{"formula": "hexagonal La2O3", "case": "nitrogen incorporated on the oxygen sublattice adjacent to nitrogen incorporated on the oxygen sublattice, charge +1, spin 1/2, on the O site with 6 La at a mean 2.73 Å and the O site with 4 La at a mean 2.39 Å, about Cs symmetry, nucleus: O with 4 La at 2.35 to 2.43 Å, 4.96 Å from the atom with the most spin", "xc": "PBEsol on HSE06 geometries", "remark": "this charge is never the stable one", "isotropic hyperfine parameter a for ¹⁷O [MHz]": -2.60, "anisotropic ¹⁷O hyperfine coupling constant b (A∥ = a + 2b) [MHz]": -0.86, "electric quadrupole interaction constant eQV_zz/h of O-17 [MHz]": -0.56, "net unpaired spin inside the atomic Voronoi polyhedron [electrons]": 0.006}
{"formula": "reactant complex of the gas-phase abstraction by OH from Ta(N(CH3)2)5, giving Ta(CH3NCH2)(N(CH3)2)4 and H2O", "case": "calculated as a doublet", "xc": "ωB97M-V//ωB97X-D3(BJ)", "remark": "not checked against measurements", "enthalpy relative to the separated reactants at 298 K [kJ mol⁻¹]": -215.8}
{"formula": "diamond-cubic Ge", "case": "substitutional vanadium, at the measured lattice, charge -1, spin 1, about Td symmetry, nucleus: Ge with 4 Ge at 2.44 to 2.45 Å, 6.19 Å from the atom with the most spin, mean of 12 alike", "xc": "DD-PBE0 on HSE06 geometries", "remark": "the isotropic part lacks core polarization", "isotropic component of the germanium-73 hyperfine tensor [MHz]": 0.89, "uniaxial part (A∥ − A_iso)/2 of the Ge-73 hyperfine tensor [MHz]": 0.08}
{"formula": "amorphous indium-zinc oxide (2:1 In:Zn)", "case": "O atom (bonded to 2 In and 2 Zn; 2.80 Å from the defect) at interstitial H (charge -1; as H on metal; nearest metals In at 1.8 Å, In at 2.0 Å, Zn at 2.9 Å, Zn at 3.1 Å and In at 3.4 Å)", "xc": "HSE06 on r²SCAN geometries", "remark": "such values missed their lab check; a learned potential made the glass; usually not the lowest form at this charge", "C_Q(¹⁷O) [MHz]": 2.75}
{"formula": "m-O2Zr", "case": "silver incorporated on the zirconium sublattice, total spin moment of 1 μB in the -2 charge state and 0 μB in the -3 charge state", "xc": "HISS", "remark": "this method missed its lab check", "transition level ε(2-/3-) measured from the VBM [eV]": 3.33, "transition level ε(2-/3-) measured down from the CBM [eV]": 2.80}
{"formula": "β-Si3N4(0001) with 6.0 NH2 and 6.0 NH per nm²", "case": "reaction Ga-N-H* + Ti(NMe2)4 → Ga-N-Ti(NMe2)3* + HNMe2 (next cycle's ligand exchange; following N-H* + GaMe3 → N-GaMe2* + CH4 and then N-GaMe2* + NH3 → N-GaMe(NH2)* + CH4 and then N-GaMe(NH2)* + NH3 → N-Ga(NH2)2* + CH4; the grafted Ga is bonded to one N and one NH2 of the surface), 1.50 nm² cell", "xc": "RPBE//r²SCAN+rVV10", "remark": "r2SCAN+rVV10 missed its lab check on barriers", "intrinsic activation energy (adsorbed state to transition state) [eV]": 0.86, "ΔE‡ relative to separated reactants [eV]": 1.79, "ΔE‡_rev (adsorbed products → TS) [eV]": 0.72, "effective barrier with desorption included (largest climb from any state to a later one along the reaction path) [eV]": 1.79}
{"formula": "orthorhombic RhSi", "sg": "Pnma", "case": "lithium diffusing by the vacancy mechanism, Si-site species + V_Si pair, cell setting with b < a < c", "xc": "r2SCAN", "remark": "this method missed its lab check", "diffusion activation energy at constant vacancy concentration [eV]": 0.54}
{"formula": "cubic MgO", "sg": "Fm-3m", "case": "sodium incorporated on the magnesium sublattice adjacent to nitrogen incorporated on the oxygen sublattice, charge +3, spin 1/2, about C1 symmetry, nucleus: N with 2 O at 1.36 to 1.37 Å, 3 Mg at 1.96 to 2.35 Å and 1 Na at 2.31 Å, part of the defect and with the most spin", "xc": "r²SCAN on HSE06 geometries", "remark": "in a test radical the isotropic part was over 25% off the all-electron value", "isotropic ¹⁴N hfcc [MHz]": 48.3, "nitrogen-14 anisotropic hyperfine parameter (A∥ − a)/2 [MHz]": 35.4}
{"formula": "atomic N adsorbed on bare Ag(111)", "case": "coverage 0.87 per nm²", "xc": "r²SCAN+rVV10", "slab deformation energy [eV]": 0.11, "ΔE_int of the deformed adsorbate and slab [eV]": -2.00, "nonlocal dispersion contribution to the adsorption energy [eV]": -0.13, "change in vibrational zero-point energy (ZPE) due to adsorption [eV]": 0.07, "highest harmonic vibrational frequency of the adsorbate [cm⁻¹]": 397}
{"formula": "gas-phase ion-pair formation e⁻ + PdCpH → PdCp⁺ + H⁻ + e⁻", "xc": "B2GP-PLYP-D3(BJ)//ωB97X-D3(BJ)", "remark": "not checked against measurements", "thermodynamic energy threshold E_thr at 0 K [eV]": 8.80}
{"formula": "Hf0.5Zr0.5O2:(Zn,W) in the polar Pca2₁ phase, on 6.25% and 6.25% of cation sites respectively", "case": "stress-free cell, one SQS of composition Hf14Zr14Zn2W2O64, uniform +P to -P reversal, polar ↔ spacer layers", "xc": "r2SCAN", "remark": "not checked against measurements; another path to the same state is lower", "ferroelectric switching barrier [meV per formula unit]": 45.7}
{"formula": "clean Co(0001)", "case": "C atom (in CH3; bonded to 3 H, and to 3 Co of the surface) of reacted AlHMe2 (split into CH3Al (on Co), H (on Co) and CH3 (on Co)), at a coverage of 1.19/nm²", "xc": "r²SCAN ΔSCF on r²SCAN+rVV10 geometries", "remark": "not checked against measurements; other products may be lower", "core-level C 1s binding-energy shift (relative to C bonded to 3 H and Al in gaseous AlHMe2, after adding the adsorbate-free surface's work function) [eV]": -0.85, "initial-state part of the C 1s shift (relative to C bonded to 3 H and Al in gaseous AlHMe2, after adding the adsorbate-free surface's work function) [eV]": 2.41, "final-state (screening) part of the C 1s shift (relative to C bonded to 3 H and Al in gaseous AlHMe2, after adding the adsorbate-free surface's work function) [eV]": -3.26}
{"formula": "InGaZnO4 with an amorphous structure", "case": "O atom (bonded to 1 In, 1 Ga and 2 Zn; 3.46 Å from the defect) at an O vacancy holding one H (charge -1; as H on metal; the missing O was bonded to 2 In and 1 Zn; nearest metals In at 1.8 Å, In at 1.9 Å, Zn at 2.2 Å, Ga at 2.8 Å and Ga at 3.0 Å)", "xc": "r2SCAN", "remark": "such values missed their lab check; a learned potential made the glass; the structure isn't a minimum in HSE06; it may ionize in a larger cell; metals trap two of the electrons, and in HSE06 such forms are almost never as stable as charge +1", "C_Q(¹⁷O) [MHz]": 2.61, "electric-field-gradient (EFG) asymmetry η": 0.73}
{"formula": "initially unpassivated, dimerized silicon (100) in the buckled p(2×2) structure, after adsorbing 3.4 nitrogen atoms per nm²", "case": "removal of one surface atom as Si(g), 1.18 nm² surface cell", "xc": "rev-vdW-DF2//r²SCAN+rVV10", "remark": "not checked against measurements; a rebuilt layer, which a real surface needn't reach; an upper bound", "removal energy at the easiest site found, with any ligands taken from the surface [eV]": 5.43}
{"formula": "regular Si atom (as a self-trapping site) near the interface of SiO2 on Si3N4", "case": "5.4 Å into the amorphous Si3N4 from interface 1, at a site bonded to 4 N, Fermi level at the VBM of amorphous Si3N4", "xc": "HISS", "remark": "one site in one model; the carrier is trapped on other atoms nearby; not checked against measurements", "ΔEf for charge -1 relative to the neutral site as built [eV]": 3.87}
{"formula": "(NH2 + H)/AlN(10-10) at full coverage (one NH2 atop each surface Al, one H atop each surface N)", "case": "band of the scissor of NH2 bonded to Al (the higher in wavenumber of 2 such; 2 modes per cell) at the reacting site after the step N-H* + N-Hf(NH2)3* → (N)2Hf(NH2)2* + NH3 (earlier: HfCl4 binds at N-H and loses Cl as HCl, then NH3 replaces the grafted group's Cl with NH2, releasing HCl (three times)), cell area 0.9 nm²", "xc": "PBEsol", "remark": "the product may have lower forms", "intensity-weighted mean harmonic frequency [cm⁻¹]": 1503}
{"formula": "amorphous In-Ga-Zn oxide (In:Ga:Zn = 3:1:2)", "case": "In atom (bonded to 6 O; 3.73 Å from the defect) at an O vacancy holding one H (charge -1; as H on metal; the missing O was bonded to 3 In and 1 Ga; nearest metals In at 2.0 Å, Ga at 2.1 Å, In at 2.2 Å, In at 2.2 Å and Zn at 3.3 Å)", "xc": "LAK on r²SCAN geometries", "remark": "such values missed their lab check, which had only other elements; a learned potential made the glass; it may ionize in a larger cell; metals trap two of the electrons, and in HSE06 such forms are almost never as stable as charge +1", "indium-115 quadrupolar coupling C_Q [MHz]": -406}
{"formula": "orthorhombic IrSi", "sg": "Pnma", "case": "free-standing 0.83 nm thick (101) film, 12 atomic planes, both surfaces ending in Ir 0.21 Å above the adjacent Si plane as cut, current in the [010] direction at 300 K, from atomic-sphere projections", "xc": "r2SCAN", "remark": "magnetic here, unlike the bulk, perhaps spuriously; functionals differ widely on its moments", "relative contribution of atomic layer 1 from the top (iridium) to the ballistic conductance [%]": 17.8, "relative contribution of atomic layer 2 from the top (silicon) to the ballistic conductance [%]": 2.1, "relative contribution of atomic layer 3 from the top (silicon) to the ballistic conductance [%]": 1.8, "relative contribution of atomic layer 4 from the top (silicon) to the ballistic conductance [%]": 1.0, "relative contribution of atomic layer 5 from the top (silicon) to the ballistic conductance [%]": 1.4, "relative contribution of atomic layer 6 from the top (iridium) to the ballistic conductance [%]": 26.0}
{"formula": "gaseous LaBr3", "case": "name: lanthanum tribromide", "xc": "binary-encounter-Bethe (BEB) theory on G0W0 levels//ωB97X-D3(BJ)", "remark": "not checked against measurements", "maximum of the total ionization cross section σ_ion(E) for electron collisions [Å²]": 18.7, "electron impact energy at maximum σ_ion [eV]": 60}
{"formula": "aminated monoclinic HfO2(001), with 3.8 bridging NH2 and 3.8 bridging OH per nm²", "case": "etch step *Hf + *OH + HF(g) → *Hf-F + H2O(g) (HF turning OH into H2O), 1.06 nm² cell", "xc": "RPBE//r²SCAN+rVV10", "remark": "not checked against measurements; a higher saddle may lie on the way; other bonds change too; the path doesn't form the gaseous product; the surface is metastable, as it has a lower form", "overall activation energy with desorption included, taken as the largest climb from any state to a later one [eV]": 0.24}
{"formula": "layer of atomic N on the ferromagnetic Ni(111) surface", "case": "4.2 N/nm²", "xc": "RPBE on rescaled rev-vdW-DF2 geometries", "remark": "the same calculation in rev-vdW-DF2 missed its lab check on pure metals", "average adsorption energy per N atom relative to NH3(g) − 3/2 H2(g), negative if exothermic [eV]": 0.97}
{"formula": "Co(iPr-amd)2/SiH2I2 thermal ALD of CoSi on Co/Si-terminated CoSi(100)", "case": "doses: 10 Pa for 2 s then 100 Pa for 10 s, with 5 s purges, iPr-amd: N,N'-diisopropylacetamidinate", "xc": "a mean-field microkinetic model on r²SCAN+rVV10//rev-vdW-DF2 (worse than guessing on published processes)", "remark": "this model missed its lab check; growth from the precursor alone may be false; the precursor already loosens a ligand as it lands; the model has no sink for the precursor's carbon, so any that stays limits growth; some by-products' volatility is assumed; the precursor may be bound too weakly, as this method favours another spin; the slab's lower magnetic state isn't used; no growth of CoSi, with solid Si3N4 favoured; that may be false, as this functional puts deposition too far uphill; a gap in growth may be false, as a full layer can jam in the model", "net per-cycle Co growth at 200 °C [atoms/nm²]": 0.00, "net per-cycle Si growth at 200 °C [atoms/nm²]": 0.0068}
{"formula": "As vacancy in the interfacial region between HfO2 and the In-terminated InAs(001) substrate", "case": "8.1 Å into the InAs from interface 1, the upper cation-terminated (001) face of InAs against HfO2, site bonded to 4 In", "xc": "HISS", "remark": "one site in one model; the same calculation in HSE06 missed its lab check", "Et − Ev (+3/+1), InAs [eV]": 0.26}
{"formula": "alpha-GaN", "case": "fluorine interstitial adjacent to a fluorine interstitial, charge state -2, Cs symmetry", "xc": "PBEsol at r²SCAN's lattice", "shortest F–Ga bond length at the defect (72-site supercell, single k-point) [Å]": 1.927, "bond length r(F–Ga) (2nd shortest at the defect centre, 72-site simulation cell, one k-point) [Å]": 1.935}
{"formula": "CH2CH* → C2H2* + H* on Si-terminated ZrSi2(021) (c < a < b)", "xc": "r²SCAN+rVV10//rev-vdW-DF2", "remark": "not checked against measurements", "ΔEr (each adsorbed species calculated separately) [eV]": -0.02}
{"formula": "bilayer of WSiGeN4 (N-Ge-N-W-N-Si-N from the bottom) on WSi2N4 in AbBcBbA AbBcBbA stacking", "case": "atomic planes listed from the bottom, A/B/C for anions, layers strained to share one in-plane unit cell", "xc": "r²SCAN+rVV10", "remark": "not checked against measurements", "ΔE w.r.t. AbBcBbA BcCaCcB stacking [meV per unit cell]": 70.88, "d_int (distance between the layers' facing atomic planes) [Å]": 3.450, "ΔV (top vacuum − bottom vacuum) [mV]": 543.6}
{"formula": "ferroelectric LiO3Ta", "sg": "R3c", "case": "niobium incorporated on the lithium sublattice", "xc": "DD-RSH-CAM", "emission linewidth at 300 K for hole capture by the +3 charge state [eV]": 0.78}
{"formula": "clean Ta(110)", "case": "ordered monolayer of the phosphonic acid C12H24F3O3P (R-PO(OH)2 → RPO3H* + ½ H2, R = 12,12,12-trifluorododecyl), 1-molecule cell, 4.35 molecules/nm²", "xc": "rev-vdW-DF2", "N_gauche in the tails [per cell]": 0, "mean number of surface anchoring bonds [per molecule]": 2, "mean bond length between adsorbate O and surface Ta [Å]": 2.13}
{"formula": "amorphous indium gallium zinc oxide with an atomic ratio of In:Ga:Zn = 1:3:6", "case": "O atom (bonded to 1 In, 2 Ga and 1 Zn; 3.97 Å from the defect) at interstitial H (charge +1; as a hydroxyl; nearest metals Zn at 2.3 Å, Zn at 2.4 Å, Zn at 2.8 Å, Zn at 2.9 Å and In at 2.9 Å)", "xc": "HSE06 on r²SCAN geometries", "remark": "such values missed their lab check; a learned potential made the glass; the sign means little, as η is near 1", "C_Q(¹⁷O) [MHz]": 4.29}
{"formula": "surface of dried amorphous SiO2, with exposed Si atoms under strain and 1.4 free OH per square nanometre", "case": "C atom (bonded to 2 H, N and C) of intact adsorbed (3-aminopropyl)triethoxysilane, at a coverage of 0.69/nm²", "xc": "PBEsol ΔSCF on r²SCAN+rVV10 geometries", "remark": "its lab check passed, but had no case like this; one small patch, and a learned potential made the glass; the surface is metastable, as it has a lower form", "C 1s core-level binding energy (CLBE, from the surface's pre-adsorption vacuum level, aligned to one measured peak) [eV]": 292.32}
{"formula": "zinc blende AsGa", "sg": "F-43m", "case": "gallium vacancy adjacent to silicon incorporated on the arsenic sublattice, charge -1, spin 1/2, about Cs symmetry, nucleus: Si with 3 Ga at 2.40 Å, part of the defect, 4.15 Å from the atom with the most spin", "xc": "PBEsol on HSE06 geometries", "remark": "this charge is never the stable one; not a gapped ground state in this method; the isotropic part lacks core polarization", "isotropic HFCC of ²⁹Si [MHz]": -2.15, "silicon-29 dipolar hyperfine coupling constant (A∥ − A_iso)/2 [MHz]": 1.22}
{"formula": "amorphous indium gallium zinc oxide with an atomic ratio of In:Ga:Zn = 1:4:1", "case": "Zn atom (bonded to 4 O; 3.75 Å from the defect) at an O vacancy (charge 0; the missing O was bonded to 1 In, 1 Ga and 1 Zn; nearest metals Ga at 1.5 Å, In at 1.8 Å, Zn at 2.5 Å, Ga at 3.3 Å and Ga at 3.5 Å)", "xc": "r2SCAN", "remark": "such values missed their lab check; a learned potential made the glass", "C_Q(⁶⁷Zn) [MHz]": -17.5, "electric-field-gradient (EFG) asymmetry η": 0.76}